Calculated properties

F diffusion along the Σ3(111)[11̄0] symmetric tilt GB in bcc W / PBEsol (remark: the same calculation in r2SCAN missed its lab check) / segregation energy from the W lattice interior, most stable bulk site as reference (negative = stable segregation): -2.79 eV